{"compound": "an isolated pair of neutral Se and Rh atoms", "system": "lowest electronic state found, relative to the separate atoms", "method": "scalar-relativistic PBE0", "remark": "not checked against measurements", "interaction energy at a separation of 0.3 Å [eV]": 9452.7, "interaction energy at a separation of 0.35 Å [eV]": 6311.8, "interaction energy at a separation of 0.4 Å [eV]": 4428.1, "interaction energy at a separation of 0.45 Å [eV]": 3190.0, "interaction energy at a separation of 0.5 Å [eV]": 2268.4, "interaction energy at a separation of 0.6 Å [eV]": 1219.8}
{"compound": "bare TiN(100) surface", "system": "F atom (in C5H2F5O2; bonded to C; one of 4 alike) of reacted hexafluoroacetylacetone (enol) (split into C5H2F5O2 (on Ti) and F (on Ti)), θ = 0.86 nm⁻²", "method": "r²SCAN+rVV10", "remark": "other products may be lower", "d_F-C [angstrom]": 1.33, "vertical offset Δz from the highest non-H atom of the pre-adsorption surface [angstrom]": 3.0}
{"compound": "hydrogenated a-Si containing 10 atomic percent hydrogen (represented by H12Si108)", "system": "reaction Si-Si + H2 → Si-H + H-Si of one molecule with one Si-Si bond, one typical bond, r = 2.44 Å, CN = 4 for the attacked Si and 4 for the leaving Si, all neighbors Si, leaving-atom angles to the bond 99°/107°/132°", "method": "PBE0-D3(BJ) on r²SCAN+rVV10 geometries", "remark": "not checked against measurements; a learned potential made the glass; some cells of the glass have a lower form", "ΔE(free molecule + empty glass → pre-reaction complex) [eV]": 0.09}
{"compound": "P42/nmc-phase ZrO2 with 6.25% Al and 6.25% Gd cation substitution, compensated by vacancies on 3.12% of the O sites", "system": "zero pressure, one Zr28Al2Gd2O62 SQS", "method": "r²SCAN+rVV10", "mean q_B(Al) [e]": 2.58, "mean q_B(Zr) [e]": 2.69, "mean q_B(Gd) [e]": 2.23, "mean q_B(O) [e]": -1.37}
{"compound": "F-terminated Si(100)-(2×1), one F per dimer atom", "system": "etch step (*Si)2(*SiF)Si• + CH3F(g) → (*Si)2(*SiF)SiF + CH3(g) (the dangling bond taking F from CH3F), lateral cell area of 1.18 nm²", "method": "HSE06-D3(BJ)//r²SCAN+rVV10", "remark": "not checked against measurements", "E_ads before reaction (negative = bound) [eV]": -0.38, "net reaction energy including product desorption, relative to the separated reactants [eV]": -0.70, "energy of the adsorbed products relative to the separated reactants, before desorption [eV]": -0.86, "desorption energy of the product molecule [eV]": 0.16}
{"compound": "Y-substituted polar orthorhombic ZrO2 with Y on 6.25% of cation sites and 1.56% of the O sites vacant to compensate it", "system": "epitaxially strained to the (111) plane of the polar phase at 0% biaxial strain, in its own lowest-energy orientation, single Zr30Y2O63 SQS", "method": "DFT (LDA)", "remark": "not checked against measurements", "film energy relative to the polar orthorhombic phase (Pca2_1) film [meV per formula unit]": 0.0}
{"compound": "gas-phase reaction WO2F2 + H2 → WO2HF + HF", "method": "ωB97M-V//PBE0-D3(BJ)", "remark": "not checked against measurements", "reaction enthalpy change, ΔH_rxn (298 K) [kJ mol⁻¹]": 111.9, "Gibbs energy change on reaction at 298 K and 1 bar [kJ mol⁻¹]": 103, "Gibbs energy change on reaction at 500 K and 1 bar [kJ mol⁻¹]": 97, "Gibbs energy change on reaction at 700 K and 1 bar [kJ mol⁻¹]": 92}
{"compound": "pair of neutral C and Rb atoms in vacuum", "system": "Rb → C (at rest), vs. E_lab, classical scattering on the repulsive part of V(r), lowest state found", "method": "scalar-relativistic r²SCAN", "remark": "not checked against measurements", "S_n(E = 812 eV) [eV Å²]": 453, "S_n(E = 2435 eV) [eV Å²]": 763, "S_n(E = 8116 eV) [eV Å²]": 1130, "S_n(E = 24347 eV) [eV Å²]": 1440}
{"compound": "In-Ga-Zn oxide (amorphous, 4:2:3 metal atomic ratio)", "system": "O atom (bonded to 1 In, 1 Ga and 2 Zn; 3.93 Å from the defect) at an O vacancy (charge +2; the missing O was bonded to 2 In, 1 Ga and 1 Zn; nearest metals Ga at 2.1 Å, In at 2.4 Å, In at 2.5 Å, Zn at 2.7 Å and In at 3.0 Å)", "method": "DFT (r2SCAN)", "remark": "not checked against measurements; a learned potential made the glass; without the cell's charged background, about 0.2 eV higher per unit of positive charge; with the core hole its sign may differ", "initial-state O 1s binding energy relative to the average for oxygen in the defect-free film [eV]": 0.64, "O 1s BE shift (initial state only, same atom, defective minus pristine) [eV]": 0.29}
{"compound": "α-quartz SiO2(0001) with 9.7 geminal silanols per nm²", "system": "etch step (*O)SiF3 + NH3(g) → *OH + SiF3(NH2)(g) (NH3 breaking the last Si-O back bond; once the site has reacted with 1 HF), 1.44 nm² cell", "method": "r²SCAN+rVV10", "remark": "this method missed its lab check on barriers; a higher saddle may lie on the way", "barrier height ΔE‡ above the adsorbed pre-reaction complex [eV]": 1.44, "TS energy relative to isolated reactants [eV]": 0.64, "reverse activation barrier measured from an intermediate state [eV]": 0.63}
{"compound": "YPdGa2", "space_group": "Cmcm", "system": "r2SCAN structure, axes a < c < b", "method": "HSE06 + Boltzmann transport with a constant mean free path", "remark": "the same calculation in r2SCAN missed its lab check", "effective carrier density derived from the magnitude of the averaged Hall coefficient at 295 K [×10²² cm⁻³]": 1.53, "ratio of Hall mobility to mean free path (in nm) at 295 K [cm²/(V s)]": 2.57}
{"compound": "polar orthorhombic (Pca2_1) ZrO2, La on 3.12% of cation sites, Ga on 3.12% of cation sites, compensating O vacancies on 1.56% of O sites", "system": "0 GPa, one Zr30LaGaO63 quasirandom supercell, spatially uniform +P to −P switching, cross-plane oxygen motion through Pbcm", "method": "DFT (r2SCAN)", "remark": "not checked against measurements", "polarization switching barrier [meV per formula unit]": 130.7, "energy of the switched state referenced to the as-built state, dopants staying on the same sites [meV per formula unit]": -2.7, "c-axis spontaneous polarization, half the polarization change on switching [μC/cm²]": 67.8}
{"compound": "fragmentation pathway [MnH(CO)5]⁺ → Mn(CO)5 + [H]⁺ (gas phase)", "method": "ωB97M-V//ωB97X-D3(BJ)", "remark": "not checked against measurements; far from the other functionals; the double hybrid and the other functionals disagree", "energy change on dissociation at 0 K [eV]": 8.18}
{"compound": "amorphous InGaZnO4", "system": "In atom (bonded to 6 O; 3.88 Å from the defect) at an O vacancy holding two H (charge +2; as one H on metal and a hydroxyl; the missing O was bonded to 1 Ga and 3 Zn; nearest metals Zn at 1.8 Å, Zn at 1.9 Å, Zn at 2.7 Å, Ga at 3.1 Å and In at 3.4 Å)", "method": "LAK on r²SCAN geometries", "remark": "such values missed their lab check, which had only other elements; a learned potential made the glass; the sign means little, as η is near 1", "¹¹⁵In NQCC (C_Q) [MHz]": 156}
{"compound": "Si dangling bond (backed by three O) with P in place of the Si near the interface of SiO2 on Si0.75Ge0.25(110) strained to Si", "system": "at a depth of 4.3 Å in amorphous SiO2 from interface 2", "method": "HISS", "remark": "one site in one model; shallow levels aren't counted", "q (E_VBM ≤ E_F ≤ E_CBM, Si0.75Ge0.25) [e]": 0.00}
{"compound": "bare monoclinic HfO2(-111)", "system": "etch step *Hf + *OH + HCl(g) → *Hf-Cl + H2O(g) (HCl turning OH into H2O; once the site has reacted with 1 HCl), 1.31 nm² cell", "method": "rev-vdW-DF2//r²SCAN+rVV10", "remark": "not checked against measurements; a barrierless path may exist; other bonds change too", "effective activation energy E_a,eff (largest uphill climb from any state to a later one, desorption included) [eV]": 0.60}